Computed values

A neutral Y-on-Rh antisite (site 2 of 3) in Y4Rh3Bi8 (P-4m2) (30-atom cell) was studied in r²SCAN+SOC, where its electronic DOS in a window of about ±0.4 eV centered on the Fermi energy equals 0.583 states/eV per atom.
Sc₄Rh₂PtGa (R3̄m, no. 166) was studied in vdW-DF-cx, where its electronic DOS in a window of about ±0.4 eV centered on the Fermi energy equals 0.577 states/eV per atom.
Within HSE06 hybrid DFT, a Pt-on-Ag substitution in Ca₂AgSi₃ (Fmmm, no. 69) (1 out of 4) is found to have an electronic DOS in a window of about ±0.4 eV centered on the Fermi energy of 0.174 states/eV per atom.
Within r2SCAN meta-GGA, RaAs3 (C2/m) is found to have an electronic DOS in a window of about ±0.4 eV centered on the Fermi energy of 0.091 states/eV per atom.